[HSE06@PBE] GaIn₃Se₄ (Pm, monoclinic), under uniaxial strain of -3.6% in the [100] direction: calculated E_gap = 1.18 eV
[SCAN] KTiS2 (R-3m): near-Fermi-level density of states (DOS, window half-width ≈ 0.2 eV) = 0.323 states/eV per atom, Fermi-surface average of vF = 2.404 10⁵ m/s, spin polarization near the Fermi level = 98.53 %, maximum local spin moment = 0.743 Bohr magnetons
[vdW-DF] MoWGeSi₃ (Amm2, orthorhombic): atomic volume = 14.7 Å^3/atom
[LDA] InScYN₃ (Imm2, orthorhombic): atomic volume = 12.4 Å^3/atom
[LDA] AlZr₆SiC₄ (P6̄m2, hexagonal) (remark: doubtful: it includes the strain energy of another functional's geometry): enthalpy of formation = -0.87 eV per atom
[PBE+D3(BJ)] TaInCl₈ (P2, monoclinic), biaxially strained by +0.75% in the (010) plane: atomic volume = 28.1 Å^3/atom
[PBEsol] B2 ScRu (Pm-3m), +3% biaxial strain in the (111) plane: near-Fermi-level density of states (DOS, window half-width ≈ 0.2 eV) = 0.934 states/eV per atom, Fermi-surface average of vF = 4.967 10⁵ m/s, strain energy = 18.15 meV atom⁻¹, average in-plane stress (tensile positive) = 5.979 GPa
[MACE-MPA-0 (machine-learned potential)] Sn₂AuCoZr₂ (R3m, rhombohedral): elastic constant C44 = 59.44 GPa, ν_VRH = 0.305, longitudinal wave velocity of the polycrystalline aggregate = 4.710 km s⁻¹, speed of sound (shear waves, polycrystal) = 2.496 km s⁻¹, elastic Debye temperature θD = 300.5 K